Hg2PbSe5Zn2 [No. 160]
functional: r2SCAN
ρ_calc: 6.682 g cm⁻³
average nearest-neighbor distance ⟨d_NN⟩: 2.591 angstrom
length of lattice vector a: 4.196 angstrom
c: 55.44 angstrom
mean Pb-site bond distance (CN = 4): 2.937 angstrom

Ba2Cu2MnO2Se2 [No. 139]
functional: PBEsol
ρ_calc: 6.672 g cm⁻³
average nearest-neighbor distance ⟨d_NN⟩: 2.388 angstrom
length of lattice vector a: 4.061 angstrom
c: 19.52 angstrom
mean Mn-site bond distance (CN = 4): 2.030 angstrom

Na2TeCl4Br2 [I4/mmm]
functional: HSE06
ρ_calc: 2.918 g cm⁻³
average nearest-neighbor distance ⟨d_NN⟩: 2.784 angstrom
length of lattice vector a: 7.097 angstrom
c: 10.74 angstrom
mean Na-site bond distance (CN = 12): 3.632 angstrom

Al6Nb2Ta3 [No. 65]
functional: r2SCAN
ρ_calc: 8.157 g cm⁻³
average nearest-neighbor distance ⟨d_NN⟩: 2.654 angstrom
length of lattice vector a: 4.436 angstrom
lattice parameter b: 28.53 angstrom
c: 2.865 angstrom
mean Nb-site bond distance (CN = 13): 2.923 angstrom

Ni2Si3V [No. 122]
functional: r2SCAN
ρ_calc: 5.264 g cm⁻³
average nearest-neighbor distance ⟨d_NN⟩: 2.333 angstrom
length of lattice vector a: 5.427 angstrom
c: 10.82 angstrom

P2Pt10TiZn [No. 139]
functional: r2SCAN
ρ_calc: 16.71 g cm⁻³
average nearest-neighbor distance ⟨d_NN⟩: 2.539 angstrom
length of lattice vector a: 5.560 angstrom
c: 13.67 angstrom
mean Zn-site bond distance (CN = 12): 2.787 angstrom

InCr4NiSe8 [F-43m], +0.75% uniaxial strain along [001]
functional: r2SCAN
ρ_calc: 5.643 g cm⁻³
average nearest-neighbor distance ⟨d_NN⟩: 2.501 angstrom
minimum distance from In to its nearest neighbors: 2.559 angstrom
first-shell In bond distance (max.): 2.559 angstrom
mean transverse strain ε_trans: -0.333 %

AsCoS3 [No. 12]
functional: r2SCAN+rVV10
ρ_calc: 4.179 g cm⁻³
average nearest-neighbor distance ⟨d_NN⟩: 2.273 angstrom
length of lattice vector a: 5.997 angstrom
lattice parameter b: 10.28 angstrom
c: 6.220 angstrom
lattice parameter β (conventional cell): 107.6 degrees

ZrW2VSi4 [C2/m]
functional: PBEsol
ρ_calc: 8.518 g cm⁻³
average nearest-neighbor distance ⟨d_NN⟩: 2.475 angstrom
length of lattice vector a: 8.811 angstrom
lattice parameter b: 4.203 angstrom
c: 6.588 angstrom
lattice parameter β (conventional cell): 96.03 degrees

Co4Ti5W [No. 123]
functional: r2SCAN
ρ_calc: 8.101 g cm⁻³
average nearest-neighbor distance ⟨d_NN⟩: 2.581 angstrom
length of lattice vector a: 3.030 angstrom
c: 14.72 angstrom
mean radius of the first coordination shell around the titanium site: 2.756 angstrom

Pb3ZnSeTe3 [P3m1]
functional: r2SCAN
ρ_calc: 6.067 g cm⁻³
average nearest-neighbor distance ⟨d_NN⟩: 2.864 angstrom
length of lattice vector a: 4.372 angstrom
c: 18.99 angstrom
mean Pb-site bond distance (CN = 4): 3.128 angstrom

Cu4Pd3Pt [No. 123], P4/mmm chemical order, 33% hetero-pairs
functional: r2SCAN
ρ_calc: 12.03 g cm⁻³
average nearest-neighbor distance ⟨d_NN⟩: 2.582 angstrom

MoSe3Te3W2 [No. 156]
functional: r2SCAN+rVV10
ρ_calc: 8.558 g cm⁻³
average nearest-neighbor distance ⟨d_NN⟩: 2.631 angstrom
length of lattice vector a: 3.421 angstrom
c: 20.73 angstrom
mean W-site bond distance (CN = 6): 2.602 angstrom

Ga4N2PSb [No. 38]
functional: r2SCAN
ρ_calc: 5.541 g cm⁻³
average nearest-neighbor distance ⟨d_NN⟩: 2.145 angstrom
length of lattice vector a: 3.556 angstrom
lattice parameter b: 7.410 angstrom
c: 10.46 angstrom
mean radius of the first coordination shell around the gallium site: 2.126 angstrom

AgGaSe2 [No. 8]
functional: PBEsol
ρ_calc: 5.585 g cm⁻³
average nearest-neighbor distance ⟨d_NN⟩: 2.438 angstrom
experiment: AgGaSe2 (chalcopyrite, I-42d): density 5.7 g/cm³ (298 K)

Ga6SSe5 [No. 156]
functional: r2SCAN+D3(BJ)
ρ_calc: 4.886 g cm⁻³
average nearest-neighbor distance ⟨d_NN⟩: 2.428 angstrom
length of lattice vector a: 3.726 angstrom
c: 23.89 angstrom
mean Ga-site bond distance (CN = 4): 2.434 angstrom

Li2SnI4 [P-1], P-1 order
functional: PBEsol
ρ_calc: 4.713 g cm⁻³
average nearest-neighbor distance ⟨d_NN⟩: 2.962 angstrom
length of lattice vector a: 8.151 angstrom
lattice parameter b: 8.242 angstrom
c: 8.617 angstrom

K4NiO4 [No. 12]
functional: r2SCAN
ρ_calc: 2.939 g cm⁻³
average nearest-neighbor distance ⟨d_NN⟩: 2.188 angstrom
length of lattice vector a: 8.823 angstrom
lattice parameter b: 6.227 angstrom
c: 5.923 angstrom
lattice parameter β (conventional cell): 104.2 degrees

NbO [No. 129]
functional: r2SCAN
ρ_calc: 7.779 g cm⁻³
average nearest-neighbor distance ⟨d_NN⟩: 2.172 angstrom
length of lattice vector a: 2.861 angstrom
c: 5.682 angstrom
mean Nb-site bond distance (CN = 6): 2.330 angstrom
experiment: NbO (fcc, Pm-3m): density 7.26 g/cm³

Au3NbSe3Te [No. 160]
functional: HSE06
ρ_calc: 7.520 g cm⁻³
average nearest-neighbor distance ⟨d_NN⟩: 2.541 angstrom
length of lattice vector a: 8.804 angstrom
c: 10.35 angstrom
mean Au-site bond distance (CN = 6): 2.774 angstrom

Ti4O4TeS3 [I4mm]
functional: r2SCAN+D3(BJ)
ρ_calc: 4.506 g cm⁻³
average nearest-neighbor distance ⟨d_NN⟩: 2.247 angstrom
length of lattice vector a: 4.666 angstrom
c: 16.22 angstrom
mean Ti-site bond distance (CN = 4): 2.018 angstrom

InBiO4 [Cmcm]
functional: HSE06
ρ_calc: 6.973 g cm⁻³
average nearest-neighbor distance ⟨d_NN⟩: 2.002 angstrom
length of lattice vector a: 5.887 angstrom
lattice parameter b: 9.255 angstrom
c: 6.779 angstrom
mean Bi-site bond distance (CN = 4): 1.990 angstrom

YNi3Si2 [P6/mmm]
functional: r2SCAN
ρ_calc: 6.468 g cm⁻³
average nearest-neighbor distance ⟨d_NN⟩: 2.436 angstrom
length of lattice vector a: 5.158 angstrom
c: 3.579 angstrom
mean Ni-site bond distance (CN = 4): 2.328 angstrom

HfLa2Rh4Sn3 [No. 115]
functional: r2SCAN
ρ_calc: 9.328 g cm⁻³
average nearest-neighbor distance ⟨d_NN⟩: 2.790 angstrom
length of lattice vector a: 4.418 angstrom
c: 11.16 angstrom
mean radius of the first coordination shell around the tin site: 2.644 angstrom